{"formula": "cubic Ta3NbFe4Co4Ga4", "sg": "P-43m", "xc": "PBEsol+DMFT", "computed E_gap [eV]": 0.0}
{"formula": "trigonal AlSiSb", "sg": "P3m1", "case": "+1.5% (11-20) biaxial strain", "xc": "HSE06", "computed E_gap [eV]": 0.5}
{"formula": "MgAl2O4 spinel", "sg": "Fd-3m", "case": "+0.75% uniaxial strain along [111]", "xc": "WC", "computed E_gap [eV]": 5.2}
{"formula": "cubic zinc diselenide", "sg": "Fm-3m", "xc": "HSE06", "computed E_gap [eV]": 0.0}
{"formula": "monoclinic niobium oxydichloride", "sg": "C2/m", "xc": "HSE06+D3", "computed E_gap [eV]": 1.7}
{"formula": "tetragonal ZnNi3", "sg": "I4/mmm", "case": "in the NbNi3 lattice", "xc": "TM", "computed E_gap [eV]": 0.0}
{"formula": "trigonal Ni3CuAl6", "sg": "P3m1", "xc": "HSE06", "computed E_gap [eV]": 0.0}
{"formula": "rhombohedral PbTl2Se2O8", "sg": "R-3m", "xc": "LDA", "computed E_gap [eV]": 3.5}
{"formula": "orthorhombic Lu2Sc6SbAs7", "sg": "Imm2", "case": "[010] axis strained uniaxially by +1%", "xc": "SG4", "computed E_gap [eV]": 0.0}
{"formula": "Mn5B2", "sg": "C2/c", "case": "on the lattice of Mn5C2", "xc": "r²SCAN", "computed E_gap [eV]": 0.0}
{"formula": "rhombohedral RbYIn2Br6", "sg": "R3", "case": "+0.8% (10-10) biaxial strain", "xc": "revPBE0", "computed E_gap [eV]": 4.9}
{"formula": "rhombohedral IrCo2Ni2Al5", "sg": "R3m", "xc": "HSE06", "computed E_gap [eV]": 0.0}